Relaxed structures from a DFT study of interstitial H in amorphous In-Hf oxide (In:Hf = 5:1)

They can include metastable forms and reference structures, such as a clean host or a free molecule. Learned potentials proposed many of the starting structures, and made any amorphous part.

A periodic cell (HHf10In50O95, charge +1), relaxed in r2SCAN:
156
Lattice="12.5342 0 0 0 12.5342 0 0 0 12.5342" pbc="T T T"
In 2.382 11.307 0.01
In 8.097 7.664 0.239
In 11.567 9.245 0.178
O 12.306 11.244 0.197
O 11.708 4.884 0.268
O 10.444 7.37 0.304
O 3.506 9.271 0.33
Hf 5.311 9.975 0.451
In 8.287 10.816 0.508
In 1.581 4.992 0.601
O 9.309 0.014 0.748
In 5.32 0.692 0.703
O 0.791 8.36 0.771
O 1.41 0.492 1.035
O 8.258 5.728 1.038
O 4.091 2.339 1.242
O 4.082 11.635 1.185
O 5.921 8.135 1.354
O 10.273 2.891 1.499
O 8.566 9.144 1.699
H 10.273 0.097 1.812
In 8.469 1.798 1.772
In 4.218 6.942 1.853
O 0.942 3.311 1.988
O 3.261 4.979 2.036
In 11.138 5.944 1.97
O 6.778 0.621 2.081
In 5.183 3.893 2.132
Hf 0.15 11.717 2.171
O 0.787 6.172 2.316
O 11.684 9.904 2.409
O 10.995 0.275 2.503
In 2.401 1.746 2.488
O 7.319 3.452 2.629
O 1.719 10.462 2.607
In 11.806 2.241 2.691
O 5.725 10.461 2.712
Hf 0.889 8.446 2.765
O 5.772 5.809 2.894
Hf 8.03 5.375 2.976
O 2.925 8.053 3.036
O 11.406 7.561 3.249
In 3.67 11.007 3.238
In 6.737 8.708 3.327
O 9.971 4.9 3.393
In 9.923 9.136 3.373
O 0.712 0.672 3.549
In 1.796 4.832 3.601
O 3.555 0.496 3.806
O 8.26 7.323 3.789
O 8.489 1.105 3.888
In 6.943 12.035 3.868
O 8.258 10.288 4.091
O 2.437 2.978 4.308
O 5.093 3.446 4.367
O 11.498 2.276 4.764
In 7.168 2.781 4.833
O 5.438 7.857 4.897
O 0.961 8.373 4.893
O 5.979 1.038 5.014
O 7.309 5.014 4.982
In 5.172 5.533 5.037
O 3.027 5.908 5.138
O 0.24 5.077 5.239
In 3.089 8.129 5.175
O 3.771 10.223 5.196
Hf 3.969 1.902 5.263
In 11.832 7.131 5.297
O 11.075 11.824 5.303
In 10.718 4.124 5.42
O 10.396 9.03 5.406
Hf 0.15 0.541 5.521
In 9.781 0.954 5.465
O 9.013 2.925 5.91
O 10.129 6.087 5.91
In 8.12 6.676 5.932
O 6.597 11.024 5.905
O 0.982 11.25 5.868
In 8.701 10.238 6.236
O 1.941 1.098 6.289
In 1.912 4.619 6.548
In 11.942 9.992 6.484
In 5.63 9.294 6.553
In 2.908 11.556 6.565
O 4.302 0.592 6.939
O 3.564 3.293 6.865
O 7.606 8.412 6.933
O 8.578 12.43 6.904
In 6.412 0.326 7.06
O 6.694 2.568 7.175
O 5.335 5.542 7.154
O 3.765 8.444 7.221
O 11.453 1.012 7.271
O 11.813 7.713 7.314
O 10.644 4.065 7.674
O 10.181 10.325 7.845
O 8.302 5.782 7.945
In 8.521 3.507 7.986
O 1.061 3.452 8.135
O 2.002 5.992 8.133
In 10.475 6.153 8.065
In 2.437 1.84 8.153
O 0.648 9.818 8.189
In 5.281 3.687 8.268
In 3.993 6.618 8.341
O 5.734 10.188 8.505
In 9.946 12.452 8.513
In 11.705 2.546 8.708
O 3 11.491 8.691
In 0.753 7.805 8.786
In 7.561 7.433 9.135
O 6.39 0.139 9.218
O 9.542 1.936 9.222
In 3.858 9.591 9.322
O 4.04 2.232 9.404
O 12.126 6.003 9.36
O 0.903 0.993 9.466
O 8.218 9.445 9.488
In 0.929 11.383 9.5
O 5.432 7.614 9.551
O 7.145 3.545 9.718
O 9.781 7.403 9.716
O 2.674 7.926 9.739
Hf 10.241 9.444 9.748
O 4.287 4.904 9.846
In 1.296 4.75 9.862
O 11.337 11.453 9.863
In 4.407 0.202 9.988
Hf 6.864 10.76 10.168
In 7.643 1.521 10.445
O 8.639 12.09 10.368
O 12.21 3.428 10.563
O 11.901 8.436 10.631
O 4.808 10.673 10.895
O 9.82 4.867 11.004
O 1.795 10.179 10.952
O 7.297 6.535 11.122
In 5.173 6.294 11.218
Hf 11.266 6.345 11.187
O 2.918 0.502 11.402
O 5.673 1.598 11.416
In 4.291 3.203 11.38
In 1.133 1.66 11.54
O 0.953 6.188 11.476
O 2.206 3.557 11.579
In 7.74 4.53 11.639
O 9.877 10.057 11.728
In 10.651 12.203 11.695
In 2.13 8.092 11.759
O 7.034 9.329 11.852
O 11.617 1.456 11.996
Hf 10.662 3.268 12.042
O 8.569 2.606 12.106
O 6.545 11.659 12.294
O 5.674 4.476 12.437
O 3.533 6.578 12.418

A periodic cell (HHf10In50O95, charge +1), relaxed in HSE06:
156
Lattice="12.5342 0 0 0 12.5342 0 0 0 12.5342" pbc="T T T"
In 2.428 11.321 -0.001
In 11.577 9.24 0.183
O 12.268 11.236 0.222
O 11.706 4.881 0.279
O 10.451 7.367 0.321
In 8.078 7.67 0.261
O 3.504 9.312 0.327
Hf 5.32 9.983 0.463
In 8.309 10.815 0.49
In 1.537 4.954 0.612
O 9.319 0.013 0.736
In 5.346 0.698 0.701
O 0.795 8.343 0.771
O 1.436 0.45 1.041
O 8.227 5.743 1.042
O 4.11 11.65 1.189
O 4.111 2.322 1.266
O 5.921 8.159 1.394
O 10.279 2.869 1.503
O 8.588 9.159 1.693
H 10.291 0.093 1.801
In 8.479 1.797 1.779
In 4.224 6.936 1.841
O 0.936 3.272 1.974
O 3.243 4.981 1.997
In 11.139 5.954 1.978
O 6.802 0.617 2.071
In 5.171 3.89 2.129
Hf 0.163 11.7 2.174
O 0.771 6.138 2.329
O 11.7 9.888 2.426
O 11.007 0.265 2.488
In 2.404 1.728 2.478
O 7.315 3.453 2.632
O 1.73 10.447 2.63
In 11.81 2.221 2.693
O 5.724 10.478 2.743
Hf 0.899 8.441 2.769
O 5.746 5.793 2.89
Hf 8.012 5.381 2.976
O 2.93 8.02 3.026
In 3.674 11.019 3.242
O 11.408 7.56 3.265
In 6.733 8.728 3.347
O 9.959 4.916 3.378
In 9.93 9.138 3.378
O 0.704 0.66 3.558
In 1.818 4.83 3.601
O 3.55 0.493 3.809
O 8.243 7.332 3.786
O 8.489 1.108 3.893
In 6.952 12.043 3.866
O 8.258 10.288 4.095
O 2.458 2.973 4.264
O 5.101 3.449 4.373
O 11.483 2.287 4.758
In 7.163 2.787 4.825
O 5.433 7.869 4.895
O 0.99 8.343 4.883
O 5.988 1.042 5.009
O 7.301 5.035 4.983
In 5.17 5.53 5.039
O 3.031 5.899 5.136
O 0.255 5.068 5.249
In 3.11 8.129 5.158
O 3.743 10.23 5.194
Hf 3.964 1.904 5.255
In 11.857 7.127 5.296
O 11.062 11.853 5.317
In 10.709 4.132 5.409
O 10.402 9.053 5.409
Hf 0.136 0.548 5.532
In 9.768 0.97 5.473
O 9.002 2.941 5.9
O 10.145 6.093 5.901
In 8.144 6.683 5.923
O 6.596 11.022 5.914
O 0.953 11.263 5.948
In 8.69 10.244 6.233
O 1.941 1.102 6.284
In 11.906 10.011 6.512
In 1.909 4.646 6.567
In 5.641 9.288 6.558
In 2.904 11.567 6.557
O 4.301 0.584 6.919
O 3.536 3.292 6.854
O 7.614 8.414 6.908
O 8.572 12.443 6.9
In 6.407 0.33 7.05
O 5.3 5.519 7.145
O 6.687 2.575 7.176
O 3.781 8.43 7.208
O 11.443 1.035 7.279
O 11.84 7.68 7.303
O 10.625 4.078 7.665
O 10.149 10.342 7.847
O 8.311 5.799 7.934
In 8.508 3.515 7.977
In 2.416 1.855 8.142
O 1.051 3.464 8.143
In 10.486 6.157 8.06
O 2.015 5.989 8.166
In 5.264 3.677 8.25
In 3.999 6.619 8.335
O 0.534 9.804 8.252
O 5.748 10.16 8.51
In 9.928 12.463 8.514
In 11.683 2.569 8.694
O 2.995 11.454 8.677
In 0.747 7.799 8.802
In 7.58 7.431 9.143
O 6.37 0.132 9.204
O 9.527 1.941 9.199
In 3.884 9.587 9.311
O 4.03 2.219 9.381
O 12.127 6.009 9.373
O 0.924 0.977 9.459
O 5.45 7.577 9.529
O 8.223 9.435 9.507
In 0.925 11.378 9.504
O 7.156 3.542 9.713
O 9.794 7.405 9.696
O 2.666 7.965 9.74
O 4.309 4.884 9.836
Hf 10.249 9.45 9.752
In 1.274 4.745 9.874
O 11.318 11.481 9.864
In 4.397 0.197 9.97
Hf 6.867 10.762 10.172
In 7.636 1.528 10.434
O 8.615 12.102 10.356
O 12.189 3.425 10.546
O 11.889 8.424 10.655
O 4.811 10.681 10.885
O 9.822 4.875 11.034
O 1.753 10.204 10.985
O 7.306 6.536 11.128
In 5.193 6.27 11.193
Hf 11.266 6.352 11.201
O 2.926 0.51 11.39
O 5.665 1.59 11.407
In 4.294 3.197 11.354
In 1.143 1.65 11.517
O 0.974 6.171 11.49
O 2.205 3.541 11.569
In 7.744 4.53 11.635
O 9.889 10.06 11.722
In 10.671 12.208 11.706
In 2.15 8.104 11.771
O 7.031 9.323 11.864
O 11.644 1.46 11.994
Hf 10.663 3.265 12.049
O 8.572 2.611 12.096
O 6.555 11.644 12.303
O 5.674 4.456 12.415
O 3.599 6.639 12.397

A periodic cell (HHf10In50O95, charge +1), relaxed in r2SCAN:
156
Lattice="12.5342 0 0 0 12.5342 0 0 0 12.5342" pbc="T T T"
In 2.343 11.297 0.046
O 12.381 11.21 0.129
O 11.729 4.896 0.249
In 11.544 9.234 0.188
O 10.432 7.366 0.306
In 8.078 7.683 0.251
O 9.152 0.146 0.369
O 3.468 9.294 0.398
Hf 5.29 9.98 0.437
In 8.257 10.895 0.548
In 1.582 4.992 0.591
In 5.465 0.687 0.795
O 0.771 8.344 0.773
O 1.387 0.522 1.028
O 8.261 5.737 1.039
O 4.101 11.678 1.163
O 4.172 2.291 1.29
O 5.912 8.128 1.339
O 10.284 2.962 1.499
O 8.539 9.188 1.695
In 8.764 1.547 1.913
In 4.213 6.942 1.857
O 7.026 0.321 2.046
O 0.969 3.309 1.979
O 3.279 4.969 2.017
In 11.155 5.944 1.957
In 5.224 3.898 2.116
Hf 0.028 11.791 2.106
O 0.793 6.163 2.316
O 10.909 0.336 2.386
O 11.622 9.941 2.377
In 2.421 1.734 2.462
O 7.365 3.372 2.628
O 1.656 10.505 2.569
In 11.827 2.238 2.656
O 5.672 10.421 2.739
Hf 0.889 8.508 2.753
O 5.784 5.808 2.887
Hf 8.046 5.308 2.955
O 2.907 8.066 3.034
O 11.425 7.579 3.233
In 3.628 10.996 3.204
In 6.719 8.675 3.318
O 9.999 4.927 3.407
In 9.893 9.088 3.367
O 0.716 0.66 3.547
In 1.812 4.82 3.581
O 3.544 0.484 3.792
O 8.273 7.306 3.766
In 6.932 11.968 3.945
O 8.477 1.089 4.013
H 10.74 12.133 3.954
O 8.236 10.228 4.13
O 2.426 2.971 4.307
O 5.088 3.441 4.356
O 11.502 2.319 4.75
In 7.145 2.771 4.821
O 5.416 7.853 4.899
O 0.948 8.429 4.909
O 10.93 11.992 4.917
O 5.954 1.018 5.001
O 7.298 5.016 4.961
In 5.173 5.526 5.031
O 3.027 5.901 5.127
Hf 3.966 1.886 5.246
O 0.261 5.08 5.233
In 3.084 8.12 5.174
O 3.666 10.233 5.182
In 11.874 7.096 5.256
In 10.74 4.16 5.408
O 10.442 9.085 5.395
Hf 0.173 0.628 5.488
In 9.735 1.1 5.632
O 8.985 3.043 5.918
O 10.153 6.119 5.92
In 8.13 6.654 5.912
O 6.567 11.005 5.936
O 0.8 11.311 5.964
O 1.936 1.119 6.249
In 8.713 10.198 6.253
In 1.938 4.592 6.54
In 5.63 9.258 6.578
In 12.039 9.798 6.567
In 2.83 11.54 6.557
O 4.259 0.572 6.912
O 3.584 3.265 6.868
O 7.618 8.389 6.914
O 8.573 12.378 6.907
In 6.37 0.305 7.083
O 5.344 5.513 7.145
O 11.38 0.952 7.167
O 6.706 2.524 7.166
O 3.753 8.422 7.216
O 11.9 7.673 7.289
O 10.679 4.043 7.665
O 10.245 10.293 7.836
O 8.326 5.757 7.932
In 8.526 3.509 8.015
O 1.074 3.412 8.106
O 2.031 5.951 8.139
In 10.502 6.134 8.064
In 2.47 1.799 8.151
O 0.804 9.758 8.217
In 5.3 3.657 8.269
In 4.019 6.6 8.344
O 5.689 10.162 8.505
In 9.92 12.399 8.536
In 11.72 2.499 8.686
O 2.972 11.534 8.672
In 0.796 7.753 8.83
In 7.584 7.389 9.133
O 6.343 0.129 9.232
O 9.584 1.902 9.189
In 3.781 9.616 9.308
O 0.844 0.989 9.395
O 4.048 2.208 9.423
O 12.146 5.99 9.357
O 5.478 7.57 9.526
O 8.207 9.403 9.463
In 0.941 11.373 9.525
O 7.146 3.505 9.71
O 9.803 7.4 9.684
In 1.31 4.718 9.85
O 4.321 4.882 9.85
O 2.725 7.877 9.76
Hf 10.216 9.444 9.778
O 11.352 11.438 9.865
In 4.412 0.189 10.071
Hf 6.844 10.717 10.152
O 8.592 12.005 10.227
In 7.673 1.465 10.492
O 12.24 3.403 10.543
O 11.895 8.441 10.629
O 1.855 10.146 10.933
O 4.769 10.633 10.89
O 9.859 4.89 10.969
O 7.323 6.522 11.129
In 5.194 6.294 11.213
Hf 11.283 6.35 11.188
O 2.799 0.434 11.33
In 4.327 3.206 11.379
O 5.679 1.581 11.466
In 1.12 1.685 11.502
O 0.979 6.188 11.457
O 2.238 3.552 11.581
In 7.764 4.525 11.637
O 9.867 10.064 11.743
In 10.719 12.192 11.715
In 2.146 8.093 11.774
O 7.021 9.326 11.849
O 11.64 1.471 12.012
O 8.63 2.651 12.018
Hf 10.661 3.267 12.028
O 6.504 11.643 12.231
O 5.691 4.477 12.442
O 3.56 6.597 12.416

A periodic cell (HHf10In50O95, charge +1), relaxed in HSE06:
156
Lattice="12.5342 0 0 0 12.5342 0 0 0 12.5342" pbc="T T T"
In 2.376 11.316 0.018
O 12.382 11.19 0.144
In 11.56 9.218 0.197
O 11.725 4.881 0.265
O 10.458 7.352 0.328
In 8.027 7.669 0.289
O 9.185 0.089 0.406
O 3.458 9.341 0.396
Hf 5.292 9.995 0.459
In 8.29 10.841 0.489
In 1.535 4.95 0.605
In 5.476 0.696 0.781
O 0.79 8.33 0.778
O 1.415 0.476 1.039
O 8.235 5.738 1.049
O 4.114 11.695 1.164
O 4.185 2.29 1.297
O 5.915 8.155 1.387
O 10.277 2.919 1.503
O 8.565 9.179 1.683
In 8.795 1.492 1.931
In 4.22 6.934 1.851
O 0.965 3.272 1.964
O 3.261 4.973 1.976
In 11.159 5.958 1.967
O 6.998 0.406 2.071
In 5.219 3.895 2.117
Hf 0.053 11.772 2.116
O 0.775 6.124 2.332
O 10.937 0.328 2.396
In 2.43 1.721 2.448
O 11.629 9.925 2.377
O 1.658 10.488 2.617
In 11.833 2.224 2.66
O 7.353 3.398 2.656
Hf 0.898 8.505 2.763
O 5.668 10.446 2.76
O 5.755 5.799 2.89
Hf 8.035 5.318 2.968
O 2.909 8.031 3.029
In 3.626 11.017 3.206
O 11.431 7.581 3.258
In 6.712 8.702 3.349
O 9.995 4.939 3.393
In 9.897 9.093 3.372
O 0.721 0.652 3.557
In 1.839 4.819 3.581
O 3.548 0.489 3.789
O 8.26 7.323 3.77
In 6.931 11.981 3.934
H 10.755 12.184 3.941
O 8.488 1.079 4.02
O 8.226 10.235 4.121
O 2.452 2.966 4.259
O 5.097 3.449 4.368
O 11.499 2.332 4.746
In 7.145 2.776 4.802
O 5.414 7.872 4.905
O 0.97 8.405 4.907
O 10.927 12.027 4.904
O 5.967 1.025 5.001
O 7.296 5.047 4.973
In 5.174 5.527 5.036
O 3.031 5.897 5.126
Hf 3.965 1.895 5.236
O 0.278 5.069 5.245
In 3.103 8.127 5.161
O 3.634 10.245 5.172
In 11.911 7.076 5.257
In 10.731 4.164 5.396
O 10.433 9.124 5.398
Hf 0.158 0.628 5.49
In 9.727 1.107 5.644
O 8.975 3.048 5.904
O 10.174 6.124 5.912
In 8.159 6.672 5.906
O 6.562 11.002 5.945
O 0.773 11.319 6.018
O 1.931 1.121 6.242
In 8.704 10.21 6.246
In 2.822 11.558 6.536
In 1.938 4.623 6.56
In 5.64 9.253 6.599
In 12.016 9.794 6.587
O 4.255 0.571 6.89
O 3.554 3.267 6.854
O 7.628 8.4 6.896
O 8.574 12.377 6.904
In 6.362 0.313 7.065
O 5.3 5.494 7.139
O 11.366 0.969 7.166
O 6.696 2.532 7.167
O 3.761 8.417 7.203
O 11.919 7.656 7.279
O 10.662 4.051 7.654
O 10.226 10.3 7.846
O 8.339 5.773 7.922
In 8.511 3.52 7.997
In 2.447 1.817 8.132
O 1.062 3.427 8.111
In 10.515 6.134 8.058
O 2.04 5.953 8.171
In 5.281 3.654 8.251
In 4.022 6.613 8.341
O 0.725 9.745 8.261
O 5.677 10.125 8.528
In 9.898 12.398 8.546
O 2.957 11.518 8.646
In 11.7 2.512 8.667
In 0.792 7.749 8.845
O 9.565 1.902 9.149
In 7.606 7.382 9.149
O 6.32 0.118 9.205
In 3.765 9.641 9.32
O 0.848 0.984 9.376
O 4.031 2.203 9.397
O 12.147 5.995 9.368
O 5.51 7.515 9.504
O 8.208 9.398 9.486
In 0.928 11.376 9.515
O 7.154 3.508 9.697
O 9.815 7.396 9.667
O 4.333 4.86 9.843
O 2.724 7.905 9.763
Hf 10.224 9.438 9.778
In 1.29 4.714 9.86
O 11.335 11.462 9.874
In 4.4 0.198 10.046
Hf 6.832 10.718 10.155
O 8.556 12.023 10.228
In 7.657 1.479 10.454
O 12.218 3.39 10.526
O 11.891 8.427 10.647
O 1.854 10.17 10.924
O 4.768 10.662 10.891
O 9.861 4.893 11.003
O 7.335 6.514 11.142
In 5.216 6.261 11.185
Hf 11.284 6.347 11.207
O 2.797 0.453 11.312
O 5.664 1.566 11.442
In 4.323 3.2 11.358
In 1.12 1.686 11.463
O 0.997 6.168 11.475
O 2.232 3.541 11.566
In 7.77 4.513 11.637
O 9.893 10.056 11.735
In 10.753 12.187 11.744
In 2.171 8.099 11.788
O 7.006 9.314 11.856
O 11.667 1.468 12.015
O 8.639 2.637 11.979
Hf 10.658 3.255 12.037
O 6.519 11.627 12.265
O 5.696 4.451 12.421
O 3.637 6.665 12.397

A periodic cell (HHf10In50O95, charge +1), relaxed in r2SCAN:
156
Lattice="12.5342 0 0 0 12.5342 0 0 0 12.5342" pbc="T T T"
In 2.388 11.313 -0.001
In 8.082 7.684 0.247
In 11.554 9.24 0.181
O 12.351 11.226 0.168
O 11.711 4.892 0.264
O 10.438 7.372 0.306
O 3.486 9.292 0.361
Hf 5.304 9.981 0.443
O 9.192 0.12 0.486
In 8.279 10.872 0.521
In 1.581 4.999 0.596
In 5.388 0.695 0.743
O 0.785 8.361 0.771
O 1.411 0.488 1.037
O 8.265 5.742 1.039
O 4.09 11.66 1.177
O 4.127 2.321 1.26
O 5.919 8.132 1.342
O 10.296 2.909 1.515
O 8.554 9.18 1.693
In 8.607 1.671 1.832
In 4.214 6.948 1.855
O 0.955 3.314 1.975
O 3.266 4.982 2.026
In 11.134 5.949 1.964
O 6.891 0.481 2.069
In 5.204 3.899 2.118
Hf 0.13 11.732 2.133
O 0.783 6.176 2.318
O 11.662 9.915 2.387
O 10.877 0.238 2.499
In 2.412 1.748 2.47
O 7.347 3.409 2.618
O 1.678 10.486 2.616
In 11.821 2.245 2.692
O 5.697 10.44 2.721
Hf 0.878 8.462 2.761
O 5.777 5.811 2.888
Hf 8.031 5.345 2.964
O 2.913 8.066 3.032
O 11.405 7.572 3.245
In 3.655 11.003 3.221
In 6.729 8.696 3.321
O 9.978 4.915 3.401
In 9.909 9.131 3.368
H 10.707 12.456 3.431
O 0.688 0.693 3.522
In 1.801 4.831 3.591
O 3.537 0.49 3.799
O 8.262 7.317 3.774
In 6.939 12.009 3.91
O 8.487 1.107 3.957
O 8.24 10.26 4.109
O 2.429 2.978 4.3
O 5.087 3.446 4.355
O 11.498 2.324 4.763
In 7.153 2.78 4.822
O 5.422 7.859 4.894
O 0.95 8.398 4.9
O 5.96 1.036 5.009
O 7.299 5.018 4.971
In 5.166 5.53 5.032
O 10.996 11.963 5.041
O 3.022 5.909 5.13
O 0.245 5.087 5.237
In 3.083 8.129 5.173
O 3.716 10.234 5.191
Hf 3.958 1.897 5.251
In 11.847 7.114 5.279
In 10.716 4.152 5.418
O 10.413 9.067 5.399
Hf 0.11 0.566 5.495
In 9.742 1.037 5.586
O 8.989 2.992 5.926
O 10.131 6.112 5.918
In 8.114 6.673 5.92
O 6.576 11.025 5.914
O 0.879 11.271 5.904
In 8.705 10.231 6.243
O 1.922 1.094 6.261
In 1.916 4.615 6.544
In 11.986 9.889 6.524
In 5.623 9.287 6.559
In 2.854 11.563 6.55
O 4.273 0.593 6.925
O 3.563 3.286 6.857
O 7.607 8.413 6.916
O 8.559 12.404 6.926
In 6.38 0.323 7.073
O 5.332 5.531 7.147
O 11.401 0.987 7.233
O 6.693 2.554 7.174
O 3.756 8.437 7.217
O 11.849 7.705 7.301
O 10.65 4.063 7.676
O 10.22 10.322 7.839
O 8.305 5.78 7.939
In 8.514 3.516 8.012
In 2.442 1.822 8.135
O 1.059 3.438 8.121
O 2.012 5.977 8.138
In 10.479 6.153 8.067
O 0.722 9.791 8.203
In 5.281 3.676 8.265
In 4.003 6.615 8.343
O 5.706 10.183 8.498
In 9.918 12.43 8.543
In 11.704 2.528 8.695
O 2.978 11.52 8.675
In 0.768 7.783 8.81
In 7.565 7.419 9.136
O 6.356 0.144 9.223
O 9.562 1.927 9.228
In 3.813 9.612 9.308
O 0.869 0.996 9.43
O 4.03 2.231 9.406
O 12.13 6 9.357
O 5.45 7.6 9.54
O 8.209 9.428 9.468
In 0.926 11.385 9.503
O 7.145 3.527 9.723
O 9.788 7.407 9.705
O 2.694 7.907 9.749
O 4.306 4.901 9.846
Hf 10.223 9.452 9.766
In 1.296 4.738 9.855
O 11.34 11.459 9.878
In 4.403 0.206 10.011
Hf 6.848 10.745 10.155
O 8.596 12.039 10.276
In 7.661 1.494 10.485
O 12.22 3.405 10.557
O 11.896 8.443 10.628
O 1.822 10.171 10.932
O 4.777 10.662 10.888
O 9.843 4.879 10.987
O 7.309 6.534 11.127
In 5.182 6.3 11.217
Hf 11.268 6.351 11.188
O 2.87 0.496 11.368
O 5.676 1.599 11.438
In 4.308 3.21 11.374
In 1.13 1.687 11.508
O 0.958 6.191 11.469
O 2.221 3.568 11.575
In 7.753 4.534 11.641
O 9.874 10.065 11.735
In 10.7 12.21 11.725
In 2.138 8.1 11.765
O 7.028 9.335 11.846
Hf 10.664 3.269 12.045
O 11.659 1.47 12.063
O 8.601 2.646 12.083
O 6.512 11.651 12.261
O 5.678 4.483 12.44
O 3.542 6.594 12.416

A periodic cell (HHf10In50O95, charge +1), relaxed in HSE06:
156
Lattice="12.5342 0 0 0 12.5342 0 0 0 12.5342" pbc="T T T"
In 11.563 9.229 0.194
O 12.337 11.21 0.192
O 11.712 4.884 0.275
O 10.455 7.363 0.329
In 8.041 7.685 0.282
O 3.481 9.332 0.366
O 9.206 0.106 0.491
Hf 5.309 9.994 0.461
In 8.302 10.858 0.492
In 1.534 4.958 0.607
In 5.406 0.702 0.735
O 0.796 8.346 0.774
O 8.237 5.754 1.046
O 1.441 0.436 1.055
O 4.11 11.677 1.178
O 4.144 2.312 1.275
O 5.924 8.157 1.388
O 10.297 2.881 1.516
O 8.58 9.19 1.684
In 8.616 1.657 1.836
In 4.222 6.941 1.844
O 0.951 3.277 1.96
O 3.248 4.985 1.984
In 11.136 5.961 1.973
O 6.89 0.509 2.072
In 5.195 3.897 2.113
Hf 0.149 11.713 2.147
O 0.766 6.14 2.333
O 11.673 9.898 2.398
O 10.901 0.234 2.497
In 2.417 1.732 2.457
O 7.344 3.418 2.626
In 11.826 2.227 2.693
O 1.686 10.465 2.653
O 5.692 10.46 2.748
Hf 0.889 8.455 2.768
O 5.75 5.796 2.886
Hf 8.017 5.353 2.969
O 2.916 8.027 3.027
In 3.656 11.019 3.224
O 11.409 7.571 3.267
O 9.969 4.931 3.386
In 6.722 8.72 3.351
In 9.914 9.133 3.376
H 10.729 12.469 3.432
O 0.688 0.683 3.533
In 1.827 4.829 3.589
O 3.54 0.491 3.796
O 8.248 7.33 3.775
In 6.943 12.019 3.904
O 8.486 1.108 3.954
O 8.234 10.264 4.108
O 2.454 2.974 4.253
O 5.098 3.45 4.359
O 11.49 2.34 4.753
In 7.15 2.785 4.806
O 5.418 7.875 4.899
O 0.976 8.372 4.896
O 5.972 1.04 5.006
O 7.294 5.043 4.975
In 5.167 5.528 5.034
O 10.98 12.005 5.017
O 3.027 5.902 5.128
Hf 3.957 1.901 5.239
O 0.264 5.077 5.246
In 3.103 8.133 5.159
O 3.68 10.245 5.185
In 11.883 7.094 5.276
In 10.707 4.157 5.406
O 10.411 9.099 5.406
Hf 0.091 0.568 5.502
In 9.727 1.049 5.586
O 8.977 3.002 5.913
O 10.152 6.117 5.911
In 8.142 6.685 5.912
O 6.573 11.021 5.925
O 0.836 11.278 5.981
O 1.919 1.093 6.248
In 8.698 10.239 6.239
In 2.841 11.577 6.535
In 1.917 4.642 6.563
In 5.634 9.28 6.577
In 11.965 9.87 6.562
O 3.534 3.284 6.842
O 4.269 0.587 6.902
O 7.618 8.419 6.895
O 8.558 12.409 6.919
In 6.372 0.327 7.06
O 5.292 5.508 7.138
O 11.383 1.005 7.23
O 6.684 2.559 7.177
O 3.765 8.428 7.204
O 11.88 7.678 7.288
O 10.632 4.073 7.665
O 10.2 10.331 7.849
O 8.317 5.796 7.928
In 8.5 3.524 7.998
In 2.421 1.835 8.113
O 1.049 3.45 8.124
In 10.492 6.155 8.061
In 5.261 3.668 8.246
O 2.025 5.975 8.171
In 4.01 6.624 8.338
O 0.638 9.771 8.267
O 5.701 10.148 8.517
In 9.899 12.435 8.548
In 11.684 2.544 8.674
O 2.965 11.499 8.653
In 0.767 7.773 8.832
In 7.589 7.414 9.148
O 6.329 0.135 9.202
O 9.546 1.929 9.196
In 3.807 9.629 9.31
O 0.877 0.986 9.407
O 4.012 2.224 9.381
O 12.131 6.004 9.369
O 5.481 7.55 9.515
O 8.211 9.421 9.493
In 0.917 11.385 9.506
O 7.157 3.527 9.716
O 9.802 7.409 9.685
O 4.326 4.878 9.837
O 2.695 7.937 9.754
Hf 10.228 9.457 9.775
In 1.277 4.733 9.864
O 11.322 11.487 9.889
In 4.388 0.211 9.993
Hf 6.839 10.746 10.159
O 8.56 12.054 10.263
In 7.65 1.504 10.462
O 12.203 3.393 10.538
O 11.884 8.433 10.653
O 1.811 10.195 10.943
O 4.772 10.683 10.886
O 9.848 4.886 11.017
O 7.321 6.533 11.139
In 5.206 6.272 11.189
Hf 11.271 6.357 11.205
O 2.86 0.508 11.349
In 4.309 3.207 11.349
O 5.662 1.587 11.421
In 1.132 1.691 11.463
O 0.978 6.175 11.482
O 2.22 3.558 11.56
In 7.76 4.532 11.638
O 9.891 10.069 11.735
In 2.163 8.108 11.781
In 10.732 12.212 11.756
O 7.014 9.328 11.857
O 11.69 1.474 12.064
O 8.607 2.644 12.06
Hf 10.665 3.262 12.052
O 6.524 11.639 12.279
O 5.683 4.461 12.419
O 3.617 6.658 12.395
In 2.422 11.331 12.519
